Computed values

LAK on r2SCAN geometries gives an O atom (bonded to 2 Ga and 2 Zn; to 2 Ga and 1 Zn without the defect; 3.07 Å from the defect) at an O vacancy holding one H (charge +1; as H on metal; the missing O was bonded to 2 Ga and 1 Zn; nearest metals Ga at 1.8 Å, Zn at 2.0 Å, Ga at 2.8 Å, Zn at 3.3 Å and Ga at 3.5 Å) in a-InGaZnO (In:Ga:Zn = 1:3:2) (remark: such values missed their lab check; a learned potential made the glass; includes a lasting rearrangement of the glass) a quadrupole coupling C_Q of ¹⁷O of -2.99 MHz.
r2SCAN with HSE06 band edges gives Be(Hf) in HfO4Zr (P-1, #2) (atomically ordered alloy) (remark: the host's gap may be too narrow; the carriers probably lie mostly on the host's atoms) a transition level above valence band (+2/+1) of 1.00 eV and a transition level below conduction band (+2/+1) of 4.37 eV.
r2SCAN ΔSCF on r2SCAN+rVV10 geometries predicts that a C atom (bonded to 2 H and 2 C; one of 2 alike) of intact adsorbed BuSH on hydroxylated m-ZrO2(-111) slab with 4.5 bridge-bonded OH per nm² of surface (areal coverage of 0.75 per square nanometer) (remark: its lab check passed, but had no case like this; at best metastable, as a reacted form is lower; a bond of the surface opens) has a core-level C 1s binding energy (from the vacuum level of the adsorbate-free surface, calibrated to one measured line) of 289.64 eV.
rev-vdW-DF2//r2SCAN+rVV10 gives the etch step *Ta + *OH + HCl(g) → *Ta-Cl + H2O(g) (HCl turning OH into H2O) on amorphous Ta2O5 slab with an areal density of 4.7 OH per nm² (surface area of 1.27 nm² per cell) (remark: not checked against measurements; one patch of a glass that a learned potential made; the surface is metastable, as it has a lower form) an adsorption energy before reaction (negative if bound) of -0.44 eV, a reaction energy (from the separated reactants to the separated products) of 0.70 eV, a reaction energy (from the separated reactants to the separated products, at the best site found) of -0.42 eV and a reaction energy (from the separated reactants to the adsorbed products, before desorption) of -0.49 eV.
DFT-r2SCAN predicts that an O atom (bonded to 2 Ga and 1 Zn; 1.47 Å from the defect) at an O vacancy (charge +2; the missing O was bonded to 3 Ga; nearest metals Ga at 1.8 Å, Ga at 2.2 Å, Ga at 2.5 Å, Zn at 2.9 Å and Zn at 3.8 Å) in amorphous Ga-Zn-O with Ga:Zn = 1:1 (remark: such values missed their lab check; a learned potential made the glass; includes a lasting rearrangement of the glass) has a quadrupole coupling C_Q of ¹⁷O of -5.59 MHz and a field-gradient asymmetry η of 0.42.
DFT-r2SCAN predicts that F trapped at a vacancy of Ru in RuTi (Pm-3m) (F next to 1 Ru and 4 Ti, including the vacancy's formation, F taken from F2 gas, removed Ru referred to the pure element) (remark: not checked against measurements) has a solution energy (without zero-point energy) of -0.06 eV and a solution energy (with zero-point energy) of -0.04 eV.
LAK on r2SCAN geometries predicts that an O atom (bonded to 1 In and 2 Ga; 3.41 Å from the defect) at an O vacancy (charge 0; the missing O was bonded to 1 In, 2 Ga and 1 Zn; nearest metals In at 1.6 Å, Ga at 1.7 Å, Ga at 2.3 Å, Zn at 2.8 Å and Ga at 3.4 Å) in a-InGaZnO (In:Ga:Zn = 2:3:1) (remark: such values missed their lab check; a learned potential made the glass) has a quadrupole coupling C_Q of ¹⁷O of 4.47 MHz.
DFT-HSE06 predicts that an N vacancy with added F near the interface of Si3N4 on the polar faces of GaN (1.2 Å into the amorphous Si3N4 from interface 1, the Ga face, (0001), of GaN against Si3N4) (remark: one site in one model; shallow levels aren't counted) has a stable charge with the Fermi level at the VBM of GaN of 2 e and a stable charge with the Fermi level at the CBM of GaN of 0.00 e.
DFT-PBEsol gives Ta(Ga) in zincblende AsGa (F-43m, #216) (net charge +2 e) (remark: from a small supercell, whose images affect the defect strongly) an on-site force constant of Ta (in any direction) of 16.9 eV/Å².
PBEsol on HSE06 geometries predicts that Be on B's site next to Mg on B's site in BN (F-43m) (charge -1, spin 1/2, about Cs symmetry, nucleus: Be with 4 N at 1.64 to 1.67 Å, part of the defect, 1.64 Å from the atom with the most spin) has an isotropic ⁹Be hyperfine coupling a of 2.95 MHz, an axial ⁹Be hyperfine coupling b (A∥ = a + 2b) of -0.60 MHz, a quadrupole coupling eQVzz/h of ⁹Be of 0.54 MHz and a net spin on the atom (in its Voronoi cell) of 0.009 electrons.
HSE06 on r2SCAN geometries gives nitrogen interstitial at the 30° Shockley partial in C (Fd-3m, #227) (Burgers vector 1/6⟨112⟩, line along ⟨110⟩, glide plane (111), core structure: glide set, with its core atoms paired along the line, one defect per 10.1 Å of line) (remark: not checked against measurements) a most stable charge state (at the core, Fermi level at mid-gap) of 0.00 e, a most stable charge state (in the bulk, Fermi level at mid-gap) of 0.00 e, a transition level above the bulk valence band (+1/0, at the core) of 1.20 eV, a transition level above the bulk valence band (0/-1, at the core) of 3.14 eV, a transition level above the bulk valence band (+1/0, in the bulk) of 0.69 eV and a transition level above the bulk valence band (0/-1, in the bulk) of 4.01 eV.
r2SCAN+rVV10 predicts that a short-circuited TiN(111)/Hf0.5Zr0.5O2(001)/TiN(111) capacitor with a polar Pca2_1 film and Ti-terminated electrodes (8 cation planes thick, ordered alloy, rock-salt TiN strained to fit the film, single domain, polarization counted from cubic fluorite, with Al in place of all the outermost cations and 1/2 O removed for each outermost cation at its top interface, polarized toward the top interface, at the interface that the polarization points away from) (remark: not checked against measurements; an interface reacted) has a distance from the film's outermost cations to the electrode's first plane of 2.77 Å, a buckling of the electrode's first plane of 0.17 Å, a Bader charge of the nearer half of the electrode of 6.15 e/nm², a mean Bader charge of the film's outermost O of -1.40 e and a greatest height of the film's O beyond its outermost cations of 1.67 Å.
PBE0-D3(BJ)//ωB97X-D3(BJ) gives the gas-phase dissociative ionization e⁻ + Ti(C5Me5)H3 → TiH3 + C5Me5⁺ + 2 e⁻ (remark: not checked against measurements) a thermochemical threshold energy at 0 K of 10.53 eV.
DFT-r2SCAN predicts that substitutional Be solute on the Os site at the (0001) deformation fault (I2) in Os (P6_3/mmc, #194) (remark: not checked against measurements; the reference site may not be converged) has a segregation energy (on the site nearest the fault plane, negative if bound) of -0.294 eV.
r2SCAN with HSE06 band edges predicts that Cd(Ti) in tetragonal BaO3Ti (remark: the perfect host is probably unstable at 0 K; a further charge may be stable) has a highest stable charge of 0.00 e and a lowest stable charge of -2 e.
harmonic transition-state theory on RPBE//rev-vdW-DF2 predicts that the surface reaction Al(CH3)2(ads) + Ti(CH3)Cl3(ads) → Al(CH3)2Cl(ads) + Ti(CH3)Cl2(ads) on Al-terminated Al3Ti(110) (remark: an adsorbate has partly split; further bonds break past the saddle) has a log10 of the backward rate constant in s⁻¹ (300 °C, per site at unit coverages) of 9.8.
DFT-r2SCAN predicts that the Σ7 (111) twist GB in fcc Cu containing Mg (with 0.86 solute atoms per square nanometre) (remark: this method missed its lab check) has a segregation energy from its most stable site in bulk Cu (negative if bound) (most stable site) of -0.21 eV.
DFT-HSE06 predicts that Al on Zn's site in MgZnSe2 (P-4m2) (an ordered alloy) (remark: this method missed its lab check) has a highest stable charge of 1 e and a lowest stable charge of 0.00 e.
DFT-PBEsol predicts that Ga/Gd co-substituted wurtzite AlN with cation-site fractions of 4.17% Ga and 4.17% Gd (0 GPa, one Al44Ga2Gd2N48 quasirandom supercell, lowest of the unconstrained ferroelectric switching paths found, 48 formula units) (remark: not checked against measurements) has a switching barrier of 84.9 meV per formula unit.
HSE06-D3(BJ) on r2SCAN+rVV10 geometries predicts that a parallel bilayer of GaSe-type AlSe on GaSe in AbbA CaaC stacking (stacking listed bottom to top, anions in uppercase, layers strained to a common in-plane lattice constant) (remark: not checked against measurements) has an electrostatic potential step (vacuum above minus below) of 30.2 mV.
rev-vdW-DF2//r2SCAN+rVV10 predicts that the reaction Al* + F* + Hacnac(g) → Al(acnac)* + HF(g) (acnac = 4-iminopent-2-en-2-olate) at a top Al atom (originally bonded to 3 F and 3 O) on fluorinated α-Al2O3(0001), with 10.2 F per nm² (in a rebuilt form of the surface, 1.37 nm² cell) (remark: not checked against measurements; the surface has many rebuilt forms, and lower ones may exist) has a reaction energy of the ligand's uptake of -1.71 eV.
r2SCAN + transition-state theory gives a substitutional chlorine impurity (Cl_O) in amorphous In-Ga-Zn-O of composition In:Ga:Zn = 5:1:6 (averaged over sites) (remark: a learned potential made the glass; not checked against measurements; a lower hop is often missed; one hop doesn't show how mobile it is) a log10 of the lowest-barrier hop's rate per second (charge +1, Cl moves to another place, at 100 °C) of -6.4, a log10 of the lowest-barrier hop's rate per second (charge +1, Cl moves to another place, at 250 °C) of -0.8 and a log10 of the lowest-barrier hop's rate per second (charge +1, Cl moves to another place, at 400 °C) of 2.3.
r2SCAN+rVV10 on rev-vdW-DF2 geometries predicts that an ordered monolayer of the silanetriol C4H12O3Si (O-H* + R-Si(OH)3 → O-Si(OH)2R* + H2O, R = butyl) on α-quartz SiO2(10-10) with 7.6 vicinal silanols per nm² (grafting density 3.82 molecules/nm², 1 per simulation cell) (remark: this kind of calculation missed its lab check; such changes were mostly too negative; the silanes aren't cross-linked) has a change in work function on coating (the step in the vacuum level, with no band bending) of -0.29 eV.
r2SCAN on HSE06 geometries gives Fe on Ga's site next to N on O's site in β-Ga2O3 (C2/m) (charge +1, spin 5/2, on the Ga site with 6 O at a mean 2.00 Å and the O site with 3 Ga at a mean 1.87 Å, about Cs symmetry, nucleus: O with 3 Ga at 1.82 to 2.06 Å and 1 Fe at 2.13 Å, 2.13 Å from the atom with the most spin, mean of 2 alike) a quadrupole coupling eQVzz/h of ¹⁷O of -2.80 MHz and a net spin on the atom (in its Voronoi cell) of 0.077 electrons.